Computed values

| Formula | Space group | Case | Functional | Remark | ²⁷Al isotropic hyperfine coupling constant [MHz] | b(²⁷Al) = (A_∥ − A_iso)/2 [MHz] |
|---|---|---|---|---|---|---|
| α-Al2O3 | R-3c, #167 | Se_O defect, charge +1, spin 1/2, about C2 symmetry, nucleus: Al with 5 O at 1.75 to 2.11 Å and 1 Se at 2.18 Å, 2.18 Å from the atom with the most spin, mean of 2 alike | HSE06 | this charge is never the stable one; the isotropic part lacks core polarization | -16.2 | 0.16 |
| wurtzite AlN | P63mc | Ca on Al's site, charge 0, spin 1/2, about Cs symmetry, nucleus: Al with 4 N at 1.86 to 1.90 Å, 1.9 Å from the atom with the most spin, mean of 2 alike | r2SCAN on HSE06 geometries | the isotropic part lacks core polarization | -25.8 | 0.55 |